TASK on r2SCAN geometries gives the F-43m phase of InAs with P-for-As substitution at 6.25% of the As positions (doping level 1.1×10²¹ cm⁻³) (regular array of uncharged dopant atoms, r2SCAN+rVV10-optimized cell of the undoped host, spin-orbit effects omitted) (remark: not checked against measurements) a band velocity relative to the undoped band's (corrected for the array's band folding, conduction band, at the level that one electron per dopant would reach) of 0.99, a spectral weight kept by the unfolded band (conduction band, at the level that one electron per dopant would reach) of 100 %, a share of the band on P (conduction band, at the level that one electron per dopant would reach) of 3.6 % and a share of the band on the replaced atom before doping (conduction band, at the level that one electron per dopant would reach) of 3.1 %. LAK on r2SCAN geometries gives the F-43m phase of GaAs with C-for-As substitution at 6.25% of the As positions (doping level 1.4×10²¹ cm⁻³) (periodic charge-neutral doping, pristine r2SCAN lattice constants, SOC not included) (remark: not checked against measurements) a band velocity relative to the undoped band's (corrected for the array's band folding, at the Fermi surface) of 0.96, a spectral weight kept by the unfolded band (at the Fermi surface) of 93 %, a share of the band on C (at the Fermi surface) of 2.4 % and a share of the band on the replaced atom before doping (at the Fermi surface) of 4.4 %. r2SCAN gives Si3Ge:As (P-4m2, [As] = 7.5×10²⁰ cm⁻³, 6.25% of Ge sites) (ordered alloy supercell, periodic charge-neutral doping, pristine r2SCAN lattice constants, SOC not included) (remark: not checked against measurements) a band velocity relative to the undoped band's (corrected for the array's band folding, at the Fermi surface) of 0.99, a spectral weight kept by the unfolded band (at the Fermi surface) of 94 %, a share of the band on As (at the Fermi surface) of 4.4 % and a share of the band on the replaced atom before doping (at the Fermi surface) of 1.7 %. LAK on r2SCAN geometries predicts that SiGe (F-43m) with Tl on 3.12% of the Ge sites (7.3×10²⁰ cm⁻³) (ordered alloy, periodic array of neutral dopants, at the undoped r2SCAN lattice, no spin-orbit coupling) (remark: not checked against measurements) has a band velocity relative to the undoped band's (corrected for the array's band folding, at the Fermi surface) of 0.97, a spectral weight kept by the unfolded band (at the Fermi surface) of 73 %, a share of the band on Tl (at the Fermi surface) of 9.5 % and a share of the band on the replaced atom before doping (at the Fermi surface) of 1.8 %.